Within r2SCAN+rVV10, the reaction O-V(NMe2)3* + H2O + H2O → O-V(NMe2)2(OH)* + HNMe2 + H2O (co-reactant's ligand exchange; following O-H* + V(NMe2)4 → O-V(NMe2)3* + HNMe2; the grafted V is bonded to one O of the surface) on hydroxylated α-cristobalite SiO$_{2}$(101) with 4.9 single silanols per nm² (cell cross-section 1.63 nm² parallel to the surface) (remark: the reference surface isn't in its lowest form; the reference surface relaxed to a lower form) is found to have a Bader charge of the reacting V atom at the transition state of 1.98 e and a Bader charge of the reacting N atom at the transition state of -1.17 e.